Calculated properties

crystal & symmetry & system & method & result \\
\hline
cadmium zinc telluride Cd₃Zn₂Te₅ & Cm & (010)-oriented surface, 6.7 Å film & HSE06 & EA 3.37 eV \\
zircon-type LuVO4 & I41/amd & Pd substituting for V, 1 in 6 & PBEsol & total magnetization of the cell 1 μ_B; highest spin moment of any atom 0.310 μ_B \\
NbMo₂Pt intermetallic & Ama2 & (110)-oriented surface, 6.1 Å film & PBEsol & workfunction 4.29 eV \\
BaPtGa & P213 & (001) surface, 13.6 Å film & r2SCAN & electronic density of states near the Fermi level (within about 0.2 eV) 0.543 states/eV per atom \\